Hg3Zn3Se2Te4 (Cm, monoclinic), neutral Se antisite on the Te site (next to 3 Hg and 1 Zn), pure-element reservoirs, 36-atom supercell / r2SCAN+rVV10 / formation energy: -0.28 eV
WO3 (P4/nmm), Fe substituting for W, 25% Fe / HLE17 / net spin moment of the cell: 4 μB / largest spin moment on one atom: 1.704 μB